Compound, Symmetry, Case, Functional, Remark, Result
TiMnTe4, "C2/m, No. 12", "biaxial ε∥ = -1.6%, (100) plane", PBEsol+DMFT, -, calculated band gap 0.00 eV
Br, "I4/mmm, No. 139", -, PBEsol+D3, -, calculated band gap 0.00 eV
BiVCl6, "R-3, No. 148", "+2% uniaxial deformation along [0001], cell otherwise fixed", r²SCAN, -, average nearest-neighbor distance 2.439 Å; distance from bismuth to the closest atom in its first coordination shell 2.746 Å; maximum first-shell Bi–neighbour separation r_max 2.746 Å
CuSnCl3, "Pm, No. 6", -, evGW0@r²SCAN, -, calculated smallest valence-to-conduction band gap at the same k-point 3.279 eV
AuCd2InSe4, "Cm, No. 8", -, HSE06, -, average electron effective mass 0.08 m₀
HfZrTiRuN4, "P2/m, No. 10", "biaxial ε∥ = +4.5%, (001) plane", TPSS, -, "near-Fermi-level density of states (DOS, window half-width ≈ 0.2 eV) 0.791 states/eV per atom"
Rb2LaReN4, "I-4, No. 82", -, HSE06, -, average electron effective mass 0.65 m₀
TaRh4Al5, "P4/mmm, No. 123", -, PBEsol, -, "near-Fermi-level density of states (DOS, window half-width ≈ 0.2 eV) 0.305 states/eV per atom"
Bi2S2Se, "R-3m, No. 166", -, DD-r²SCANH, -, calculated band gap 1.37 eV
Ru3Co3Ni, "I4mm, No. 107", "-4.5% (001) biaxial strain, out-of-plane dimension fixed", PBEsol, "doubtful: the cells may be in different spin or electronic states, so their differences needn't come from the stated change", magnetic moment 0.09 Bohr magnetons per atom
RbLi2BrCl2, Immm, +0.8% uniaxial strain along [010], LDA, -, V/N 22.4 Å³ per atom
HfSn3S7Se, R3m, -, SCAN, -, average electron effective mass 0.43 m₀